Calculated properties

With HSE12s+SOC, we obtain for Cd2SeTe (space group Pmc21) a calculated bandgap energy of 1.28 eV.